DFT results

| formula | system | method | remark | work function (WF) of the surface with the adsorbed species [eV] |
|---|---|---|---|---|
| clean Co(0001) | intact adsorbed acetone, coverage = 1.19/nm2 | r2SCAN on r2SCAN+rVV10 geometries | - | 4.11 |
| clean (001)-oriented C54 TiSi2 surface | reacted SiMe3(OMe) (split into C3H9Si (on Si and Ti) and CH3O (on Ti)), coverage = 0.64/nm2 | r2SCAN on r2SCAN+rVV10 geometries | the thin slab distorts; the surface is metastable, as it has a lower form; other products may be lower | 3.47 |
| clean (010) face of orthorhombic NiSi (Pnma, shortest axis b) | intact adsorbed NMe3, coverage = 0.89/nm2 | r2SCAN on r2SCAN+rVV10 geometries | the thin slab distorts; the surface is metastable, as it has a lower form | 3.50 |
| clean Cu(111) | adsorbed product of the step AlCl3 → AlCl2* + Cl*, coverage = 1.14/nm2 | r2SCAN on r2SCAN+rVV10 geometries | the product may have lower forms | 5.45 |
| uncovered, distorted (100) face of TaN in its cubic phase | intact adsorbed trisilylamine, coverage = 0.65/nm2 | r2SCAN on r2SCAN+rVV10 geometries | the thin slab distorts; the surface is metastable, as it has a lower form; at best metastable, as a reacted form is lower; a bond of the surface opens | 3.47 |
| clean Ru(0001) | intact adsorbed Zr(NEtMe)4, coverage = 0.63/nm2 | r2SCAN on r2SCAN+rVV10 geometries | - | 3.42 |
| clean W(110) | intact adsorbed HfCp(NMe2)3, coverage = 0.88/nm2 | r2SCAN on r2SCAN+rVV10 geometries | partly dissociated, with a bond stretched by over 18% | 3.54 |